crystal; case; theory; restoring force on the SiO3 group at t = 6.58 fs [eV/Å]; restoring force on the SiO3 group at t = 13.52 fs [eV/Å]; restoring force on the SiO3 group at t = 22.25 fs [eV/Å]; restoring force on the SiO3 group at t = 31.61 fs [eV/Å]; restoring force on the SiO3 group at t = 42.15 fs [eV/Å]; restoring force on the SiO3 group at t = 52.75 fs [eV/Å]
β-Si3N4(10-10), initially bare, with 2 N replaced by 3 O at 3.0 per nm²; recoil ejection of SiO3 from the surface, outward-normal kick to the whole SiO3 group incl. shared ligands, 1 Si-N and 3 O-Si bonds to the surface, Si 1.04 Å below the highest atom, 1.32 nm² cell, 0 K, one trajectory, 27.13 eV recoil; r²SCAN molecular dynamics; 11.51; 11.03; 7.33; 4.53; 2.31; 2.36